When orthorhombic SnTiCuS4 [Imma] is calculated with r2SCAN, the total magnetic moment per atom is 0.0 Bohr magnetons per atom.

We ran r2SCAN on tetragonal BiIr2Ca5 [I4/mcm] and found that its reflectance at 450 nm is 42 %, its reflectance at 550 nm is 36 %, its reflectance at 633 nm is 39 % and its reflectance at 650 nm is 39 %.

When LaIrSi3 [I4mm] is calculated with r2SCAN, the reflectance at 450 nm is 49 %, the reflectance at 550 nm is 50 %, the reflectance at 633 nm is 55 % and the reflectance at 650 nm is 56 %.

We ran r2SCAN on AgZnAl [Imm2] and found that its mean Ag Bader volume is 20.2 Å^3, its mean Zn Bader volume is 15.3 Å^3 and its mean Al Bader volume is 11.7 Å^3.

When monoclinic SiTeCl [C2/m] is calculated with r2SCAN+rVV10, the m_e* (DOS) is 1.3 m_0, the conduction band effective density of states N_c at 300 K is 3.9e+19 cm⁻³, the spacing of the two lowest CBs is 0.83 eV, the hole effective mass is 1.0 m_0, the density-of-states mass m_d* for holes is 1.2 m_0 and the valence band effective density of states N_v at 300 K is 3.3e+19 cm⁻³.

We ran r2SCAN on orthorhombic Al3Pt4Sr2 [Cmce] and found that its ħω_p is 3.54 eV, its Fermi velocity v_F (rms) is 4.85 ×10⁵ m/s, its bulk resistivity × electron mean free path is 20.8 ×10⁻¹⁶ Ω m², its smallest intraband plasma frequency is 3.23 eV, its max. plasma freq. is 3.78 eV and its ρλ along the most favorable axis is 17.8 ×10⁻¹⁶ Ω m².

When hexagonal Al3PtNiCoZr3 [P-6] is calculated with r2SCAN, the mean Zr Bader volume is 14.0 Å^3, the mean Co Bader volume is 20.3 Å^3, the mean Ni Bader volume is 24.6 Å^3, the mean Pt Bader volume is 28.6 Å^3 and the mean Al Bader volume is 10.7 Å^3.

When tetragonal Zn4Ni15Mn [P4/mmm] is calculated with r2SCAN, the mean Mn Bader volume is 9.9 Å^3, the mean Ni Bader volume is 11.3 Å^3 and the mean Zn Bader volume is 10.4 Å^3.